LAK run on Cd₅HgSe₆ (P3m1) (remark: doubtful: it includes the strain energy of another functional's geometry) finished: formation energy = -0.7 eV/atom
SevenNet-l3i5 (machine-learned potential) run on PtCoSi2 (P21/m) finished: formation energy = -0.6 eV/atom
PBE run on Pb2TiSnO6 (P4/mmm) (remark: doubtful: it includes the strain energy of another functional's geometry) finished: formation energy = -1.8 eV/atom
PBEsol run on Sr₃Nb₂SnO₉ (P4/mmm) finished: formation energy = -2.7 eV/atom
PBE run on Sn2Al5 (I4/mmm) finished: formation energy = 0.2 eV/atom
r2SCAN+rVV10 run on Ni₄GeSi₃ (Pm) (remark: doubtful: it includes the strain energy of another functional's geometry) finished: formation energy = -0.4 eV/atom
rev-vdW-DF2 run on WHfSe₂Te₂ (P6̄m2) finished: formation energy = -0.5 eV/atom
revPBE run on Zr₄IrCu₃ (P4/mmm) finished: formation energy = -0.3 eV/atom
PBE run on Al2AsSb (Ima2) (remark: doubtful: it includes the strain energy of another functional's geometry) finished: formation energy = -0.3 eV/atom
PBEsol run on Hf₂Pd (I4/mmm) finished: formation energy = -0.5 eV/atom
PBEsol run on Mg₂TlAlI₈ (Cmmm) finished: formation energy = -0.9 eV/atom
PBEsol run on Mg₃Pb₂SiCl₁₈, ultrathin sheet finished: formation energy = -1.2 eV/atom
RPBE run on InScO3 (R3m) (remark: doubtful: it includes the strain energy of another functional's geometry) finished: formation energy = -1.9 eV/atom
PBEsol+D3 run on Cs2Ge2Cl3Br3 (P-4m2) (remark: doubtful: it includes the strain energy of another functional's geometry) finished: formation energy = -1.6 eV/atom
PBE run on WO3 (P-421m) finished: formation energy = -2.2 eV/atom; vs experiment: WO3 (P21/c): formation enthalpy = -200 kcal/mol
SevenNet-l3i5 (machine-learned potential) run on SnGeSi₁₄ (P4̄m2) finished: formation energy = 0.0 eV/atom
PBEsol run on CaZrO₂S (P4/mmm) finished: formation energy = -2.7 eV/atom
PBE run on LaMoGe3 (P63/mmc) finished: formation energy = -0.5 eV/atom
r2SCAN+rVV10 run on W2Mo2Te5SSe2 (Cm) finished: formation energy = -0.4 eV/atom
PBE run on LuScInN₃ (Imm2) finished: formation energy = -1.1 eV/atom
PBE run on BaSrZrTiO₆ (P4₂/m) (remark: doubtful: it includes the strain energy of another functional's geometry) finished: formation energy = -3.2 eV/atom
PBEsol run on YZnIn (Imma) finished: formation energy = -0.4 eV/atom
PBE run on Pt₄PdNi₃Si₈ (Pm) (remark: doubtful: it includes the strain energy of another functional's geometry) finished: formation energy = -0.5 eV/atom
PBEsol run on Pb₂CaFeO₄ (Pmmm) finished: formation energy = -1.3 eV/atom